Simulation summary

CrSBr, atomically thin sheet / HSE06 / magnetic moment per atom: 1.00 μB per atom